Computed values

Compound; Symmetry; Case; Method; Remark; Result
HfZrO4; Pc; F on O's site next to F on O's site, polar orthorhombic phase, Hf and Zr in alternate (001) planes, charge +1, spin 1/2, on the O site with 1 Hf and 2 Zr at a mean 2.11 Å and the O site with 2 Hf and 1 Zr at a mean 2.11 Å, about C1 symmetry, nucleus: Zr with 7 O at 2.03 to 2.30 Å, 3.47 Å from the atom with the most spin; r2SCAN on HSE06 geometries; "hardly checked against measurements for such a metal; this charge is never the stable one; the orbital term is left out, and may be large; the isotropic part lacks core polarization; in a test radical the isotropic part was over 25% off the all-electron value"; b(⁹¹Zr) (axial hf coupling, A∥ = a + 2b) 0.62 MHz
quartz (SiO2); P3221; complex formed by the potassium interstitial and a carbon dopant on an oxygen site, charge +1, spin 1, about C1 symmetry, nucleus: O with 2 Si at 1.61 to 1.62 Å, 2.77 Å from the atom with the most spin; r2SCAN on HSE06 geometries; -; "CQ(¹⁷O) -4.92 MHz; atomic spin population (Voronoi partitioning) 0.037 electrons"
NbOI2-type NbOClBr monolayer with Cl-bridged metal dimers (Cl and Br alternating on the bridges); -; antipolar phase with polarization reversed in every other row of cells, on the polar lattice; LDA; not checked against measurements; E_rel (reference: polar structure) 0.1 meV per 8-atom cell
Sn at the Σ7 (321)[-111] symmetric tilt grain boundary in fcc Ir; -; substituting on the most compressed Ir site, one solute atom per 0.83 nm²; r2SCAN; this method missed its lab check; segregation energy from substitutional solution in bulk iridium (negative when the solute is bound) 0.23 eV
amorphous In-Ga-Zn oxide (In:Ga:Zn = 3:2:1); -; "Ga atom (bonded to 5 O; 3.59 Å from the defect) at interstitial H (charge +1; as a hydroxyl; nearest metals Zn at 2.3 Å, In at 2.4 Å, In at 2.6 Å, In at 2.7 Å and In at 3.5 Å)"; HSE06 on r2SCAN geometries; "such values missed their lab check; a learned potential made the glass; the sign means little, as η is near 1"; ⁷¹Ga QCC (C_Q) 6.1 MHz
alpha-Al2O3; -; rhenium dopant on an aluminum site, charge -2, atom: O with 3 Al at 1.77 to 1.90 Å and 1 Re at 2.16 Å, 2.2 Å from the defect; r2SCAN; -; "net Bader charge on O in the ground state -1.61 e; Δq_Bader(O) relative to the pristine bulk 0.06 e"
the gas-phase protolysis TiBr3Cl + HCl → TiBr2Cl2 + HBr; -; -; ωB97X-D3(BJ); -; "length of the first reactant's titanium–bromine bond undergoing reaction 2.30 Å; Mayer bond order (MBO) of the reactive Ti–Br bond in the first reactant 1.23; Hirshfeld charge q_Ti in reactant 1 0.33 e; r(H-Cl) for the reacting bond of reactant 2 1.28 Å; H–Cl Mayer bond order in the second reactant (reacting bond) 0.99"
(0001) Al0.25Ga0.75N capped with Al2O3; -; "N atom (bonded to 2 Al at 1.89 to 1.90 Å and 2 Ga at 1.96 to 1.97 Å; 3.2 Å from the defect's centre; 4.1 Å into the Al0.25Ga0.75N from the interface at the Ga face (0001) of Al0.25Ga0.75N) at an N vacancy (charge 0; spin moment 1 μB; 4.0 Å into the Al0.25Ga0.75N from the interface at the Ga face (0001) of Al0.25Ga0.75N) in a stack"; HSE06; "one small model of the interface; the glass has partly ordered"; ground-state N partial charge from intrinsic atomic orbitals -0.95 e
breaking of the Ge–O bond of cluster Ge(GeH3)(OH)2–OGeH3 (model of the native oxide on germanium) by H3PO4 in water; -; 3 additional explicit water molecules, 1 M etchant, associative mechanism; ωB97M-V/SMD//B3LYP-D4; "this method missed its lab check; no saddle was found, so a constrained structure stands in for it"; Gibbs energy at 25 °C of the second transition state, where the germanium–oxygen bond breaks, referenced to infinitely separated reactants 27.3 kJ mol⁻¹
NH2/NH-terminated β-Si3N4(0001) with 6.0 NH2 nm⁻² and 6.0 NH nm⁻²; -; "C atom (in a molecule with no bond to the surface; bonded to 3 H and C) of intact adsorbed EtCOOH, surface concentration Γ = 0.67 nm⁻²"; PBEsol ΔSCF on r2SCAN+rVV10 geometries; not checked against measurements; C 1s chemical shift relative to C bonded to 3 H and C in gas-phase EtCOOH -1.77 eV
amorphous InZnO_x (In/Zn = 1/1); -; "In atom (bonded to 6 O; 3.56 Å from the defect) at an O vacancy holding two H (charge +2; as one H on metal and a hydroxyl; the missing O was bonded to 2 In and 2 Zn; nearest metals Zn at 1.9 Å, In at 2.1 Å, Zn at 2.6 Å, In at 3.0 Å and In at 3.6 Å)"; r2SCAN; "such values missed their lab check, which had only other elements; a learned potential made the glass"; "nuclear quadrupole interaction constant C_Q(¹¹⁵In) -273 MHz; quadrupolar asymmetry parameter ηQ 0.55"
the gas-phase oxidative addition Ir(EtCp)(CO) + HCl → IrH(EtCp)Cl(CO); -; -; collision theory for hard spheres 5 Å across; "not checked against measurements; no saddle was found, and the real rate may be far lower; needs a change of spin, so may be far slower; another path, which needs no crossing of spins, may set the rate; may be far slower at low pressure"; "base-10 logarithm of an upper bound to the singlet-path bimolecular rate constant in cm³ molecule⁻¹ s⁻¹ at 100 °C in the high-pressure limit -9.4; base-10 logarithm of an upper bound to the singlet-path bimolecular rate constant in cm³ molecule⁻¹ s⁻¹ at 200 °C in the high-pressure limit -9.4; base-10 logarithm of an upper bound to the singlet-path bimolecular rate constant in cm³ molecule⁻¹ s⁻¹ at 300 °C in the high-pressure limit -9.3; base-10 logarithm of an upper bound to the singlet-path bimolecular rate constant in cm³ molecule⁻¹ s⁻¹ at 400 °C in the high-pressure limit -9.3"
amorphous InZnO_x (In/Zn = 1/5); -; "Zn atom (bonded to 4 O; 3.71 Å from the defect) at interstitial H (charge -1; as H on metal; nearest metals Zn at 1.7 Å, Zn at 1.8 Å, Zn at 2.2 Å, Zn at 2.7 Å and Zn at 2.7 Å)"; r2SCAN; "not checked against measurements; a learned potential made the glass; usually not the lowest form at this charge; without the cell's charged background, about 0.2 eV higher per unit of positive charge; with the core hole its sign may differ"; "initial-state zinc 1s core-electron binding energy minus its mean value in the film without defects 0.21 eV; initial-state Zn 1s core-level shift (CLS) from the same atom's binding energy in the pristine structure -0.10 eV"
In-Ga-Zn oxide (amorphous, 3:1:1 metal atomic ratio); -; "Zn atom (bonded to 4 O; 3.46 Å from the defect) at an O vacancy holding one H (charge -1; as H on metal; the missing O was bonded to 2 In and 1 Ga; nearest metals In at 2.0 Å, Ga at 2.2 Å, In at 2.3 Å, In at 3.4 Å and Ga at 3.6 Å)"; r2SCAN; "such values missed their lab check; a learned potential made the glass; metals trap two of the electrons, and in HSE06 such forms are almost never as stable as charge +1"; "C_Q (e²qQ/h) of ⁶⁷Zn 38.9 MHz; quadrupolar asymmetry parameter ηQ 0.32"
In-Ga-Zn oxide (amorphous, 1:4:1 metal atomic ratio); -; "Ga atom (bonded to 4 O; 2.54 Å from the defect) at an O vacancy holding two H (charge +2; as one H on metal and a hydroxyl; the missing O was bonded to 3 Ga; nearest metals Ga at 1.5 Å, Zn at 2.9 Å, Ga at 3.0 Å, Ga at 3.0 Å and Ga at 3.0 Å)"; LAK on r2SCAN geometries; "such values missed their lab check; a learned potential made the glass; includes a lasting rearrangement of the glass"; ⁷¹Ga QCC (C_Q) 33.3 MHz
the gas-phase ligand exchange Nb(N(CH3)2)5 + SiH2Cl2 → Nb(N(CH3)2)4Cl + SiH2ClN(CH3)2; -; -; ωB97X-D3(BJ); -; "length of the first reactant's niobium–nitrogen bond undergoing reaction 2.03 Å; Mayer bond order (MBO) of the reactive Nb–N bond in the first reactant 0.93; Hirshfeld charge q_Nb in reactant 1 0.85 e; r(Si-Cl) for the reacting bond of reactant 2 2.04 Å; Si–Cl Mayer bond order in the second reactant (reacting bond) 1.18; Hirshfeld charge of the silicon atom in the second reactant 0.35 e"